{"formula": "Al adatom on the Rh(211) surface with an initial Al areal density of 5.6 nm⁻²", "case": "slab area 1.07 × 10⁻¹⁴ cm² per cell", "xc": "RPBE//rev-vdW-DF2", "remark": "the same calculation in rev-vdW-DF2 missed its lab check on clean surfaces", "formation energy referenced to solid Al [eV]": -1.14, "ΔΔE_ads vs. clean surface (positive = weaker binding) [eV]": 0.67}
{"formula": "indium gallium oxide (amorphous, 1 In per 5 Ga)", "case": "Ga atom (bonded to 4 O; to 5 O without the defect; 1.99 Å from the defect) at an O vacancy (charge +2; the missing O was bonded to 3 Ga; nearest metals Ga at 1.6 Å, Ga at 2.0 Å, Ga at 2.1 Å, In at 2.9 Å and Ga at 3.6 Å)", "xc": "HSE06 on r2SCAN geometries", "remark": "such values missed their lab check; a learned potential made the glass", "quadrupole interaction constant C_Q of the ⁷¹Ga nucleus [MHz]": -27.9}